Task: estimate the B3LYP-D4/C-PCM result for the first transition state in the aqueous cleavage of the Si-O bond of Si(OH)3-OCH3 (a cluster model of deposited SiO2) by water (3 further explicit waters, in pure water, associative path; at this point: Si-O forms).
Answer: distance between the central Si and the leaving O 1.677 Å, imaginary-mode frequency ν$_{i}$ (magnitude) 135 cm⁻¹, Si-O distance (forming bond) 2.219 Å and entering group–reaction centre–leaving group angle 175 degrees

Q: What does B3LYP-D4/C-PCM give for the first transition state in the aqueous cleavage of the Si-O bond of Si(CH3)2(OH)-OSiH3 (a cluster model of a low-k organosilicate) by HF (3 further explicit waters, etchant at 1 mol/L, associative path; at this point: Si-F forms and 3 H transfers)?
A: The distance between the central Si and the leaving O is 1.736 Å, the imaginary-mode frequency ν$_{i}$ (magnitude) is 521 cm⁻¹, the Si-F distance (forming bond) is 2.096 Å and the entering group–reaction centre–leaving group angle is 172 degrees.

Q: What does B3LYP-D4/C-PCM give for the first transition state in the aqueous cleavage of the Si-O bond of Si(C3H7)(OH)2-OSiH3 (a cluster model of a low-k film or a silane's monolayer) by HF with H3O⁺ (3 further explicit waters, etchant at 1 mol/L, its parts already together, associative path; at this point: Si-F forms and 3 H transfers)?
A: The distance between the central Si and the leaving O is 1.620 Å, the imaginary-mode frequency ν$_{i}$ (magnitude) is 250 cm⁻¹, the Si-F distance (forming bond) is 2.287 Å and the entering group–reaction centre–leaving group angle is 84 degrees.

Task: estimate the B3LYP-D4/C-PCM result for the second transition state in the aqueous cleavage of the Si-O bond of SiH3-OSiH3 (a cluster model of hydrogen silsesquioxane) by OH⁻ (3 further explicit waters, etchant at 1 mol/L, associative path; at this point: Si-O breaks).
Answer: distance between the central Si and the leaving O 2.209 Å and imaginary-mode frequency ν$_{i}$ (magnitude) 113 cm⁻¹

Task: estimate the B3LYP-D4/C-PCM result for the second transition state in the aqueous cleavage of the Si-O bond of SiF3-OSi(OSiH3)3 (a cluster model of SiO2) by HF (3 further explicit waters, etchant at 1 mol/L, associative path; at this point: Si-O forms).
Answer: distance between the central Si and the leaving O 1.697 Å, imaginary-mode frequency ν$_{i}$ (magnitude) 62 cm⁻¹, Si-O distance (forming bond) 2.819 Å and entering group–reaction centre–leaving group angle 78 degrees

Q: What does ωB97X-D3(BJ) give for the TS for the gas-phase reaction of CH$_{3}$CH$_{2}$OH with Si(OCH$_{3}$)(OSiH$_{3}$)$_{3}$ to give CH$_{3}$OH and Si(OSiH$_{3}$)$_{3}$(OCH$_{2}$CH$_{3}$) (singlet path; second reactant: a molecular model of a methoxy group; surface modeled: silica)?
A: The Si-O distance (forming bond) is 1.79 Å and the forming-bond Si-O Mayer BO is 0.81.

Q: What does B3LYP-D4/C-PCM give for the intermediate of the aqueous Si(OSiH$_{3}$)(OH)$_{2}$-OSiH$_{3}$ + H$_{2}$PO$_{4}$⁻ reaction (Si–O cleavage, SiO$_{2}$ cluster model) (3 further explicit waters, etchant at 1 mol/L, associative path; at this point: adduct)?
A: The distance between the central Si and the leaving O is 1.669 Å.

Q: What does B3LYP-D4/C-PCM give for the first TS of Si-O cleavage (SiO$_{2}$ cluster model Si(OSiH$_{3}$)$_{2}$F-OSiH$_{3}$, etchant HF with H$_{3}$O⁺, aqueous) (3 further explicit waters, etchant at 1 mol/L, its parts already together, associative path; at this point: Si-F forms and H transfer)?
A: The distance between the central Si and the leaving O is 1.621 Å, the imaginary-mode frequency ν$_{i}$ (magnitude) is 184 cm⁻¹, the Si-F distance (forming bond) is 2.136 Å and the entering group–reaction centre–leaving group angle is 83 degrees.